1. In6PSb5 (Pmm2): PET-OMat-S (machine-learned potential) compression modulus 39 GPa
2. LaCu3 (R-3m): PBEsol compression modulus 86 GPa
3. BaAl2S2Se2 (Cccm): PBEsol compression modulus 34 GPa
4. In3AlP2Sb2 (Pmm2): PET-MAD-S 1.6 (machine-learned potential) compression modulus 55 GPa
5. ordered CdSe0.8Te0.2 (R3m): PBEsol compression modulus 49 GPa
6. Sc2InAlN4 (C2/m): PBEsol compression modulus 209 GPa
7. Ta4W4CuRu (Cmmm): PBEsol compression modulus 263 GPa
8. Rb3LaF6 (C2/m): SevenNet-0 (machine-learned potential) compression modulus 25 GPa
9. CsH2P (Cm): PBEsol compression modulus 13 GPa
10. Na2MgHfTe4 (P2/m): PET-OMAD-S (machine-learned potential) compression modulus 31 GPa
11. Ga2AlP2As (Imm2): SevenNet-0 (machine-learned potential) compression modulus 75 GPa
12. Mg3HfZr5 (Cm): r2SCAN compression modulus 73 GPa
13. MgF2 (Pa-3): PBEsol compression modulus 112 GPa [measured: bulk modulus = 123 GPa (PdF2 type)]
14. PdPtBr6 (R-3): PET-MAD-S 1.6 (machine-learned potential) compression modulus 38 GPa
15. ordered Mg3In0.5Al0.5 (P4/mmm): PET-MAD-S 1.6 (machine-learned potential) compression modulus 44 GPa
16. SrSnS2 (Pmc21): rVV10 compression modulus 43 GPa
17. Cu3AuSn4Sb4 (P-43m): PBEsol compression modulus 75 GPa
18. Mo6SnPt (Pm-3): r2SCAN compression modulus 257 GPa
19. CsLiTeO4 (F-43m): SevenNet-l3i5 (machine-learned potential) compression modulus 26 GPa
20. RbZnAs (P4/nmm): PBEsol compression modulus 24 GPa
21. Sr2CN2F2 (P-3m1): PBEsol compression modulus 67 GPa
22. Mg3Y (Pm-3m): PET-OMAD-S (machine-learned potential) compression modulus 37 GPa
23. ReFeCo (P3m1): PBEsol compression modulus 254 GPa
24. Fe6Ni3SiGe2 (Imm2): PET-OMat-S (machine-learned potential) compression modulus 168 GPa
25. Zr2Cu2Ag2InAl (P-4m2): MACE-MPA-0 (machine-learned potential) compression modulus 123 GPa
26. Al4S4TeSe (Cm): PET-MAD-S 1.6+D3(BJ) (machine-learned potential) compression modulus 33 GPa
27. Ti6C5 (C2/m): PBEsol compression modulus 219 GPa
28. V2NiSi2 (Immm): PBEsol compression modulus 204 GPa
29. Sr2PtZn (R3m): MACE-MPA-0 (machine-learned potential) compression modulus 23 GPa
30. Ti2NbPd (Fm-3m): PBEsol compression modulus 163 GPa
31. Fe2AlSi (P4/mmm): MACE-MPA-0 (machine-learned potential) compression modulus 226 GPa
32. Al2TeSBr2 (P-1): rVV10 compression modulus 17 GPa